DFT results

| Crystal | Symmetry | Theory | Interband ε2 (0.5 eV) | Interband ε2 (0.75 eV) | Interband ε2 (1 eV) | Interband ε2 (1.25 eV) | Interband ε2 (1.5 eV) | Interband ε2 (2 eV) |
|---|---|---|---|---|---|---|---|---|
| BCa₂Rh₂ | C2/c | r2SCAN | 43 | 30 | 19 | 20 | 18 | 17 |